Simulation summary

DFT-LDA run on SrMo6Se8 in #148, Cl atom occupying a Se lattice site (3-fold site), 1 out of 16 finished: DOS near EF (about ±0.4 eV) = 0.379 states/eV per atom
hybrid DFT (HSE06) run on NaCd4As3 in #166, In atom occupying a Cd lattice site (4-fold site), 1 out of 16 finished: ΔE_sub = 0.4 eV
DFT (r2SCAN) run on Sn5Si in Cmc21 finished: atomic volume = 35 A^3/atom
hybrid DFT (HSE06) run on VTaO4 in #119, neutral vanadium vacancy defect, 30-site supercell, all Δμ = 0 relative to the elemental phases (remark: doubtful: it includes the strain energy of another functional's geometry) finished: E_form = 5.5 eV
DFT (r2SCAN) run on BaZrGeO5 in #15, Bi atom occupying a Ge lattice site, 1 out of 4 finished: ΔE_sub = 3.7 eV
DFT-LDA run on Y6Ru5Ag, thin film exposing the (001) face, ~7 Å slab cut parallel to {110} of the cubic parent structure, with Fe occupying the outermost Ru sites finished: magnetization M = 0.6 μB/atom
DFT-LDA run on Sc4PAsSb2 in #10, Sn atom occupying an As lattice site, 1 out of 4 (remark: doubtful: it includes the strain energy of another functional's geometry) finished: ΔE_sub = 2.3 eV
DFT (PBEsol) run on Y2CoZn (110) surface in #225, 9.6 Å thick film finished: E_vac − EF = 3.2 eV